Computed values

We ran optB88-vdW//rev-vdW-DF2 on an adlayer of Cp on Al-terminated NiAl(100) (1.49 nm² cell) (remark: not checked against measurements) and found that its E_form per adsorbate (mean, 4.7 nm⁻², reference states CH4(g), H2(g)) is 4.84 eV.
When N adsorbed on clean Rh(111), coverage 1.3 nm⁻² (0.75 nm² cell) is calculated with r2SCAN+rVV10 (remark: from a provisional projection; its electronic state is in doubt; r2SCAN+rVV10's magnetism here may be an artefact), the mean N-Rh ICOHP (added N bonded to 3 Rh, in an hcp hollow) is -5.04 eV and the mean N-Rh bond order ICOBI (added N bonded to 3 Rh, in an hcp hollow) is 0.77.
We ran PBE0-D3(BJ) on r2SCAN+rVV10 geometries on the reaction Al-N + H2 → Al-H + H-N of one molecule with one Al-N bond in non-crystalline Al3O3N (at one 1.85 Å bond picked as typical, with the attacked Al bonded to 2 O and 2 N, and the leaving N to 4 Al at angles of 85°, 107° and 125° to the bond) (remark: the same calculation in r2SCAN+rVV10 missed its lab check on reaction energies; a learned potential made the glass; other bonds change too; the search is unsure in glasses with a metal; the attacked bond doesn't fully break) and found that its E(product) − E(empty glass) − E(free molecule) is 1.79 eV.
When the reaction Zr* + 4 F* + 2 NH3(g) → Zr vacancy + ZrF2(NH2)2(g) + 2 HF(g) at a top Zr atom (originally bonded to 6 F; already out on the surface, 6.4 Å from its lattice site) on F-covered monoclinic ZrO2(-111), 18.0 F atoms/nm² (in a rebuilt form of the surface, 1.33 nm² cell) is calculated with RPBE//r2SCAN+rVV10 (remark: r2SCAN+rVV10 missed its lab check on which materials etch; the surface has many rebuilt forms, and lower ones may exist; the surface is metastable, as it has a lower form), the ΔE_overall per atom removed is 3.44 eV.
When SnCu3 (Pmmn, orthorhombic) (D0a structure, axes b < c < a, in shear on (001) along [010], other stresses relaxed) is calculated with RPBE, the τ_true at shear strain γ = 1.4% is 0.62 GPa, the τ_true at shear strain γ = 3.5% is 1.52 GPa, the τ_true at shear strain γ = 7% is 2.89 GPa, the τ_true at shear strain γ = 10.5% is 3.95 GPa, the τ_true at shear strain γ = 12.2% is 4.22 GPa and the τ_true at shear strain γ = 14% is 4.07 GPa.
We ran r2SCAN+rVV10 on a neutral Bi atom on P's site in H-covered GaP(001)-2×2 (one H on each dimer, 1.18 nm² cell) and found that its mean length of the Bi atom's bonds to the host (in the top atomic layer (a threefold site next to one anion)) is 2.71 Å, its ⟨d(Bi–host)⟩ for Bi in atomic layer 3 is 2.65 Å, its fifth-layer mean Bi–host bond length is 2.60 Å, its mean length of the Bi atom's bonds to the host (in the seventh atomic layer) is 2.61 Å and its mean bismuth–host bond length in the ninth atomic layer is 2.60 Å.
When a defect pair of tantalum on the zirconium site and germanium on the zirconium site in monoclinic ZrO2 (P21/c, monoclinic) (charge 0, spin 1/2, about C1 symmetry, nucleus: O with 1 Ge at 1.84 Å and 2 Zr at 2.07 to 2.17 Å, 1.84 Å from the atom with the most spin) is calculated with r2SCAN on HSE06 geometries (remark: this charge is never the stable one; in a test radical the isotropic part was over 25% off the all-electron value), the isotropic ¹⁷O hyperfine constant A_iso is -52.7 MHz and the A_dip(¹⁷O) (A∥ = A_iso + 2A_dip) is -13.8 MHz.
We ran a mean-field microkinetic model on optB88-vdW//rev-vdW-DF2 (worse than guessing on published processes) on thermal ALD of Ni on Ni(111) from Ni(tmeda)Cl2, then NH3, then H2 (doses: 10 Pa for 2 s then 100 Pa for 10 s then 100 Pa for 10 s, with 5 s purges, tmeda: tetramethylethylenediamine) (remark: this model missed its lab check; the model has no sink for the precursor's carbon, so any that stays limits growth; no growth of Ni; that may be false, as this functional puts deposition too far uphill) and found that its net Ni loading per cycle at T = 100 °C is 0.0092 atoms/nm².
When magnesium diffusion via vacancies in W2C (P-31m, trigonal) (on W's site, paired with a vacancy of W) is calculated with RPBE on r2SCAN geometries (remark: not checked against measurements), the solute–vacancy binding enthalpy at 0 K (positive when the pair is bound) is 0.06 eV.
We ran r2SCAN with a full core hole on an O atom (neighbours Ga at 1.90 Å (which has 6 O), Ga at 2.00 Å (6 O), In at 2.14 Å (5 O)) in amorphous indium gallium zinc oxide with an atomic ratio of In:Ga:Zn = 1:4:1 (defect-free, quenched sample 2, 1 eV broadening, energy scale calibrated to ZnO's measured peak) (remark: not checked against measurements; a learned potential made the glass) and found that its O K-edge absorption cross section at the 1st of 3 peaks is 0.99 Mb, its σ_abs at O K-edge peak 2 of 3 is 1.05 Mb and its O K-edge absorption cross section at the 3rd of 3 peaks is 0.38 Mb.
When aniline adsorbed on fluorinated anatase TiO2(001), with 4.7 terminal F per nm² (coverage 0.78 per nm², intact) is calculated with rev-vdW-DF2//r2SCAN+rVV10 (remark: not checked against measurements; the real surface's reconstruction is left out), the adsorption energy E_ads (negative = exothermic) is -1.18 eV.
We ran LAK ΔSCF on r2SCAN geometries on an In atom (with a share of the trapped electrons; neighbours O at 2.14, 2.23, 2.23 and 2.54 Å; nearest metal Ga at 2.80 Å; 1.75 Å from the defect) at an O vacancy with one H 2.1 Å away (charge -1; as H on metal; the missing O was bonded to 2 In and 1 Ga; the metals nearest to the vacant site are Ga at 1.5 Å, In at 1.7 Å, In at 2.3 Å, Ga at 3.8 Å and In at 3.9 Å) in amorphous In-Ga-Zn oxide (In:Ga:Zn = 2:1:1) (remark: not checked against measurements; a learned potential made the glass; metals trap two of the electrons, and in HSE06 such forms are almost never as stable as charge +1; without the cell's charged background, about 0.2 eV higher per unit of positive charge) and found that its In 3d core-level binding energy shift relative to the In average in the defect-free film is -0.16 eV.
When a defect pair of a nitrogen monovacancy and sulfur on the nitrogen site in c-BN (charge +1, spin 1/2, about Cs symmetry, nucleus: N with 4 B at 1.55 to 1.58 Å, 3.14 Å from the atom with the most spin, mean of 2 alike) is calculated with HSE (remark: a lower, rearranged state exists), the ¹⁴N isotropic hyperfine coupling constant is 11.0 MHz, the axial part b of the ¹⁴N hyperfine interaction (A∥ = a_iso + 2b) is 0.99 MHz, the net unpaired spin inside the atomic Voronoi polyhedron is 0.016 electrons, the local s-channel spin population (PAW-sphere projection) is 0.003 electrons and the site-projected net spin of p character (PAW sphere) is 0.010 electrons.
We ran LAK on r2SCAN geometries on an O atom (bonded to 1 In, 1 Ga and 2 Zn; 3.24 Å from the defect) at an O vacancy (charge +2; the missing O was bonded to 2 In and 1 Ga; nearest metals Ga at 2.3 Å, In at 2.5 Å, Zn at 2.6 Å, In at 2.9 Å and Zn at 3.2 Å) in InGaZnO4 (amorphous, quench rate = 3 K/ps) (remark: such values missed their lab check; a learned potential made the glass; includes a lasting rearrangement of the glass) and found that its ¹⁷O NMR quadrupolar coupling parameter C_Q is -2.76 MHz.
When Ga–N bond oxidation in GaCl2(H2O)-NH2 (GaN cluster model) by aqueous Br2 (3 further explicit waters, etchant at 1 mol/L, multistep oxidation) is calculated with ωB97M-V/SMD//B3LYP-D4 (remark: this method missed its lab check; includes the metal's uptake of water; the metal may hold too few waters), the electronic energy ΔE of the prereaction complex referenced to the free reactants is -36.5 kJ mol⁻¹, the electronic energy of the first intermediate relative to the separated reactants (with the bond whole and no new group other than water on the metal) is -24.3 kJ/mol, the electronic energy of the second intermediate relative to the separated reactants (with the bond whole and no new group other than water on the metal after the oxidant has split) is -50.8 kJ/mol, the ΔEel(TS3, Ga–Br formation) vs. separated reactants is -33.5 kJ mol⁻¹, the electronic energy of the third intermediate relative to the separated reactants (with the bond whole and a new group other than water on the metal after the oxidant has split) is -37.8 kJ/mol and the Eel(product complex) − Eel(separated reactants) is -43.5 kJ mol⁻¹.
We ran DFT-LDA on zinc-blende-type ZnO alloyed with Hf, with cation-site fractions of 2.08% Hf and 2.08% compensating vacancies (stress-free, one quasi-random Zn46HfO48 cell) (remark: not checked against measurements) and found that its lattice constant a is 4.500 Å.
When gaseous CH3CH2NH2 (10 Pa in 100 Pa of N2) is calculated with unimolecular rate theory on CCSD(T)//PBE0-D3(BJ) (remark: the same calculation in ωB97M-V missed its lab check on main-group rates), the log10 of the summed rate of all one-step unimolecular decomposition pathways in s⁻¹ at 100 °C is -26.8, the log10 of the summed rate of all one-step unimolecular decomposition pathways in s⁻¹ at 200 °C is -18.2, the log10 of the summed rate of all one-step unimolecular decomposition pathways in s⁻¹ at 300 °C is -12.3, the log10 of the summed rate of all one-step unimolecular decomposition pathways in s⁻¹ at 400 °C is -8.0 and the thermal decomposition temperature, defined by k = 0.01 s⁻¹ for total one-step unimolecular decomposition is 625 °C.
We ran LAK on r2SCAN geometries on an O atom (bonded to 1 In, 1 Ga and 1 Zn; 3.29 Å from the defect) at an O vacancy with one H 3.6 Å away (charge -1; as H on metal; the missing O was bonded to 2 In, 1 Ga and 1 Zn; the metals nearest to the vacant site are Zn at 1.8 Å, In at 1.8 Å, Zn at 2.5 Å, In at 2.7 Å and In at 3.5 Å) in amorphous indium gallium zinc oxide with an atomic ratio of In:Ga:Zn = 4:1:1 (remark: such values missed their lab check; a learned potential made the glass; it may ionize in a larger cell; metals trap two of the electrons, and in HSE06 such forms are almost never as stable as charge +1) and found that its ¹⁷O NMR quadrupolar coupling parameter C_Q is 5.48 MHz.
We ran transition-state theory on ωB97M-V//r2SCAN+rVV10 with a CCSD(T) cluster correction on the reaction O-SbBr2* + H2O → O-SbBr(OH)* + HBr (co-reactant's ligand exchange; following O-H* + SbBr3 → O-SbBr2* + HBr; the grafted Sb is bonded to one O of the surface) on SiO2(101) surface (α-cristobalite) bearing 4.9 OH/nm² as single silanols (1.63 nm² cell) (remark: r2SCAN+rVV10 missed its lab check on barriers; a barrierless path may exist; a lower path may exist; the products lie above the transition state) and found that its log10 of the reaction rate per free site in s⁻¹ from the gas at 1 Torr and 100 °C is -3.3, its log10 of the reaction rate per free site in s⁻¹ from the gas at 1 Torr and 200 °C is -2.4, its log10 of the reaction rate per free site in s⁻¹ from the gas at 1 Torr and 300 °C is -1.8, its log10 of the reaction rate per free site in s⁻¹ from the gas at 1 Torr and 400 °C is -1.4, its log10 k (s⁻¹) for barrier crossing from the adsorbed state, 100 °C is 0.0 and its log10 k (s⁻¹) for barrier crossing from the adsorbed state, 200 °C is 2.5.
When a defect pair of substitutional selenium and substitutional platinum in Si-I (charge +1, spin 1/2, about C1 symmetry) is calculated with PBEsol on HSE06 geometries (remark: sensitive to the k-mesh), the summed spin population Σρ(Pt) is 0.12 electrons, the summed spin population Σρ(Se) is 0.02 electrons and the summed spin population Σρ(Si) is 0.86 electrons.
We ran r²SCAN on silicon on the germanium site in α-quartz GeO2 (charge 0, C2 symmetry, local vibrational mode: the 5th highest of 10, in a phonon gap) and found that its fractional contribution of the defect's silicon atom to the kinetic energy of the mode is 0.34, its fraction of the mode's kinetic energy on an O atom 1.62 Å from the defect's Si (larger fraction of 2 such atoms) is 0.16, its fractional contribution to the mode's kinetic energy from the smaller contributor of 2 oxygen atoms 1.62 Å from the defect's silicon is 0.15, its fraction of the mode's kinetic energy on an O atom 1.63 Å from the defect's Si (larger fraction of 2 such atoms) is 0.10, its fractional contribution to the mode's kinetic energy from the smaller contributor of 2 oxygen atoms 1.63 Å from the defect's silicon is 0.07 and its largest single-atom fractional contribution to the kinetic energy of the mode among 4 nearby germanium atoms is 0.04.
When a surface N atom (bonded to 3 Ga, and to F of the adsorbate; 0.1 Å below the adsorbate-free surface's top heavy atom) beside reacted SF6 (split into F3S (on N), F (on N) and 2 × F (on Ga)) on clean GaN(10-10) (coverage 1.01 per nm²) is calculated with r2SCAN on r2SCAN+rVV10 geometries (remark: other products may be lower; less sure, as electrons probably drifted into a level that the hole pulls down), the final-state partial charge on N from Bader analysis, including the charge of the core hole is -0.68 e.
We ran transition-state theory on rev-vdW-DF2//r2SCAN+rVV10 on the etch step F2(g) → F (near the surface, with no covalent bond to it) + F (on 1 Mo) (F2 breaking its F-F bond) on pristine α-MoO3(010) (1.29 nm² cell) (remark: not checked against measurements; the slab may be too thin) and found that its log10 of the reaction rate per free site (s⁻¹) from the gas at 1 Torr and 25 °C is -7.6, its log10 of the reaction rate per free site (s⁻¹) from the gas at 1 Torr and 250 °C is -3.3 and its log10 of the reaction rate per free site (s⁻¹) from the gas at 1 Torr and 600 °C is -0.8.
We ran PBE0-D3(BJ) on r2SCAN+rVV10 geometries on the reaction Sr-O + H2 → Sr-H + H-O of one molecule with one Sr-O bond in amorphous SrTiO3 (at one 2.47 Å bond picked for a low product, with the attacked Sr bonded to 8 O, and the leaving O to 1 Ti and 2 Sr at angles of 102° and 117° to the bond) (remark: not checked against measurements; a learned potential made the glass; other bonds change too; the search is unsure in glasses with a metal) and found that its energy of the pre-reaction complex relative to the gas-phase molecule and the bare glass is 0.20 eV.
We ran r2SCAN+rVV10 on Mg at the coherent interface of Cu(111) with two sheets of h-BN (one solute atom per 0.66 nm², matched at 1:1 surface cells, rotated by 0°, BN strained by 0.7% and 0.7%) (remark: not checked against measurements; an idealized interface, with no sites tried inside the BN; includes a transfer of charge that parted faces wouldn't have) and found that its free-surface segregation energy of a solute from a substitutional site in bulk Cu to the BN fracture surface (negative if bound) is 1.58 eV.
We ran r2SCAN+rVV10 on a free-standing (011) film of 3 cation layers cut from non-polar orthorhombic (Pbcn) HfO2 (indexed on a 4.9 × 5.7 × 5.2 Å cell, bare) (remark: not checked against measurements; it may have no barrier to the lower form; only metastable) and found that its surface stress σs parallel to the 4.90 Å side of the cell (+ tensile, − compressive) is 0.10 N/m, its tension-positive surface stress at right angles to the cell's 4.90 Å side is 0.05 N/m and its shear surface stress along the 4.90 Å cell edge (absolute value) is 0.39 N/m.
We ran RPBE//r2SCAN+rVV10 on the etch reaction LaCl3(s) + 3 HNMe2(g) → La(NMe2)3(g) + 3 HCl(g) of bulk LaCl3 (P63/m) (remark: only r2SCAN+rVV10 has a lab check's verdict) and found that its ΔE_overall per atom removed is 5.95 eV.
We ran rev-vdW-DF2 on the elementary step N2O* → NO* + N* on CH2CHCH2-covered Mo(110) with 2.7 preadsorbed CH2CHCH2 per nm² (1.12 nm² cell) (remark: this method missed its lab check on clean surfaces' barriers; an adsorbed state may be short-lived; it may split as it lands) and found that its forward activation barrier from the adsorbed reactant is 0.52 eV.
When Zn_Hf defect near the interface between amorphous HfO2 and the amorphous InGa3Zn2O8 beneath it (0.1 Å into the amorphous InGa3Zn2O8 from interface 1, at a site bonded to 6 O) is calculated with TASK (remark: one site in one model; a metastable level in HSE06; the glass itself may hold the carrier; includes a wider rearrangement of the stack; involves a charge at which the stack's own anions bond to each other; not converged with the cell's size; the same calculation in HSE06 missed its lab check), the thermodynamic charge-state transition energy (+1/0) measured from the valence band top of amorphous InGa3Zn2O8 is 0.77 eV.
When the 13 O atoms (those within 4 Å of the defect) at an O vacancy (charge +2; the missing O was bonded to 1 In, 2 Ga and 1 Zn; nearest metals In at 2.1 Å, Zn at 2.3 Å, Ga at 2.4 Å, Ga at 2.4 Å and In at 2.8 Å) in amorphous indium gallium zinc oxide with an atomic ratio of In:Ga:Zn = 1:3:2 is calculated with r²SCAN (remark: not checked against measurements; a learned potential made the glass; without the cell's charged background, about 0.2 eV higher per unit of positive charge), the average O 1s XPS binding-energy shift (initial-state approximation, referenced to the same atoms without the defect) is 0.31 eV.
When the gas-phase formation of MoH3(O)Cl and SiH3Cl from MoH2(O)Cl2 and SiH4 via ligand exchange is calculated with ωB97X-D3(BJ), the internuclear separation of the reacting Mo–Cl bond in the first reactant is 2.27 Å, the MBO of the reacting Mo–Cl bond in reactant 1 is 1.02, the Hirshfeld partial charge on the Mo atom of the first reactant is 0.71 e, the d(Si–H) of the reacting bond in the second reactant is 1.48 Å, the Mayer bond order of the reacting Si-H bond in the second reactant is 0.96 and the silicon partial charge in reactant 2 (Hirshfeld scheme) is 0.29 e.
When Ga/P co-substituted Pca2₁ Hf0.5Zr0.5O2 (Ga on 6.25% of cation sites, P on 6.25% of cation sites) (stress-free, one quasi-random Hf14Zr14Ga2P2O64 cell, single domain, axis 1 the long one and 3 along the polarization as counted from fluorite) is calculated with GGA-PBEsol (remark: not checked against measurements; functionals disagree widely), the piezoelectric tensor element e33 is -0.58 C m⁻².